crystal	space group	functional	result
Al$_{2}$Ba$_{3}$Si$_{2}$	Immm, #71	r²SCAN	K$_{0}$ 37 GPa
CaCu4Al6	P-6m2	r²SCAN	energy width ΔE of the hyperbolic window 0.00 eV; average interband contribution to Im(ε) in the 800–2500 nm range 55